According to r²SCAN+rVV10//rev-vdW-DF2, N$_{2}$ adsorbed on Ir(111) already carrying 2.9 CH$_{2}$CHCH$_{2}$ adsorbates per square nanometre (1.03 nm² surface supercell) (remark: the same calculation in rev-vdW-DF2 missed its lab check on clean surfaces) has an adsorption energy (negative if bound) of -0.71 eV and a change in adsorption energy from the clean surface (positive if weaker) of 0.06 eV.
According to vdW-DF2, SiMe3Cl adsorbed on Cu(100), with half a layer of Cl in fourfold hollows (c(2×2)) (adsorbed without dissociation, 0.99/nm²) (remark: not checked against measurements) has an adsorption energy (negative if bound) of -0.37 eV.
According to RPBE-D3//r²SCAN+rVV10, SOCl$_{2}$/Si(111):H, with each top-layer Si bonded to a single H (adsorbed without dissociation, 0.87/nm²) (remark: not checked against measurements; at best metastable, as a reacted form is lower in r2SCAN+rVV10) has an adsorption energy (negative if bound) of -0.30 eV.
According to ωB97M-V//r²SCAN+rVV10, Ru(EtCp)2 adsorbed on bare monoclinic HfO2(001) (adsorbed without dissociation, 0.95/nm²) (remark: not checked against measurements; partly dissociated, with a bond stretched by over 18%; the surface is metastable, as it has a lower form; a bond of the surface opens) has an adsorption energy (negative if bound) of -1.35 eV.
At the RPBE//rev-vdW-DF2 level, adsorbed SiH$_{3}$CH$_{3}$ on the silicon-terminated (111) surface of NiSi$_{2}$ already bearing 5.2 CH$_{2}$CHCH$_{2}$ per square nanometer (1.15 nm² surface supercell) (remark: the same calculation in rev-vdW-DF2 missed its lab check on clean surfaces; the surface itself rearranges; the layer has a lower arrangement that the search missed; the search may have missed a lower arrangement of the layer) shows an adsorption energy (negative if bound) of 0.14 eV and a change in adsorption energy from the clean surface (positive if weaker) of 0.00 eV.
According to rev-vdW-DF2//r²SCAN+rVV10, SiMe4 adsorbed on a free monolayer of WS2 (adsorbed without dissociation, 0.72/nm²) (remark: not checked against measurements) has an adsorption energy (negative if bound) of -0.34 eV.
According to ωB97M-V//r²SCAN+rVV10, Ta(NMe2)5 adsorbed on GaN(0001), with NH2 on three in four of the top Ga atoms and NH3 on the rest (adsorbed without dissociation, 0.95/nm²) (remark: not checked against measurements; the slab has an unscreened polarization field) has an adsorption energy (negative if bound) of -0.91 eV.
According to r²SCAN+rVV10//rev-vdW-DF2, N$_{2}$O adsorbed on Ru(0001) already carrying 2.0 CH$_{2}$CHCHCH$_{2}$ adsorbates per square nanometre (1.02 nm² surface supercell) (remark: the same calculation in rev-vdW-DF2 missed its lab check on clean surfaces) has an adsorption energy (negative if bound) of -1.67 eV.
According to rev-vdW-DF2, Si2H6 adsorbed on Ru/Si-terminated CsCl-type RuSi(110) precovered with 6.2 CO per nm² (0.97 nm² cell) (remark: this method missed its lab check on clean surfaces; an adsorbate has partly split; an adsorbed state may be short-lived; it may split as it lands) has an adsorption energy (negative if bound) of -0.70 eV and a change in adsorption energy from the clean surface (positive if weaker) of 2.14 eV.
According to rev-vdW-DF2, HCOOH adsorbed on Rh(100) (remark: this method missed its lab check) has an adsorption energy (negative if bound) of -0.79 eV and a formation energy (against H2O(g), CH4(g) and H2(g)) of 1.18 eV.
According to optB88-vdW//rev-vdW-DF2, SiH2Br2 adsorbed on Si-terminated Mo5Si3(110) (remark: the same calculation in rev-vdW-DF2 missed its lab check) has an adsorption energy (negative if bound) of -1.38 eV and a formation energy (against HBr(g), SiH4(g) and H2(g)) of -2.95 eV.
According to ωB97M-V//r²SCAN+rVV10, InMe3 adsorbed on diamond(111), with one H on each top C atom (adsorbed without dissociation, 1.14/nm²) (remark: not checked against measurements) has an adsorption energy (negative if bound) of -0.59 eV.
According to ωB97M-V//r²SCAN+rVV10, HBr on AlN(0001) with 75% of top Al sites capped by OH and 25% by H$_{2}$O (adsorbed without dissociation, 1.00/nm²) (remark: not checked against measurements; the slab has an unscreened polarization field; the surface is metastable, as it has a lower form; at best metastable, as a reacted form is lower in r2SCAN+rVV10) has an adsorption energy (negative if bound) of -0.19 eV.
According to rev-vdW-DF2, I* on Si-terminated Mo$_{3}$Si(110) pre-covered with 6.7 I nm⁻² (1.35 nm² surface supercell) (remark: this method missed its lab check on clean surfaces) has an adsorption energy (negative if bound) of -1.56 eV and a change in adsorption energy from the clean surface (positive if weaker) of 1.00 eV.
At the rev-vdW-DF2//r²SCAN+rVV10 level, EtOH adsorbed on α-quartz SiO2(10-10) with 7.6 vicinal silanols per nm² (adsorbed without dissociation, 0.76/nm²) (remark: the same calculation in r2SCAN+rVV10 missed its lab check) shows an adsorption energy (negative if bound) of -0.77 eV.
At the RPBE-D3//r²SCAN+rVV10 level, CoCp(CO)2 adsorbed on a free monolayer of WSe2 (adsorbed without dissociation, 0.66/nm²) (remark: not checked against measurements) shows an adsorption energy (negative if bound) of -0.59 eV.